Calculated properties

ScRb3As2O6 (P-3m1)
functional: r2SCAN
volume per atom: 17.6 Å³ per atom

Bi2FeZr6 (P-62m)
functional: r2SCAN
formation enthalpy: -0.34 eV/atom

Hf4Y2O11 (C2)
functional: PBE
net magnetic moment μ: 0.00 μ_B/atom

Nb2RbO4 (Pmm2)
functional: r2SCAN
largest atom-resolved magnetic moment: 0.09 Bohr magnetons
magnetic polarization J: 0.03 T
abs((N_↑ − N_↓)/(N_↑ + N_↓)) at EF: 37 %
energetic preference for ferromagnetism over the lowest-lying alternative ordering: 12 meV per magnetic atom

WKSbO6 (P-1)
functional: r2SCAN
density ρ: 5.92 g/cc
decomposition energy (negative if stable): 50 meV per atom
atomisation energy per atom: 5.18 eV/atom
expt.: WKSbO6 (pyrochlore-related, Fd-3m): density = 5.4886 g/cm³ (powder, calculated from X-ray cell)

FeNiB2 (Pmc21)
functional: r2SCAN
density ρ: 7.06 g/cc
Fermi-level density of states: 0.465 per eV per atom

NbSe2Br2 (P-1)
functional: PBE
density ρ: 4.40 g/cc
decomposition energy (negative if stable): 1 meV per atom
atomisation energy per atom: 3.78 eV/atom

Sn2CrNaS6 (P-31m)
functional: r2SCAN+rVV10
theoretical energy gap: 1.77 eV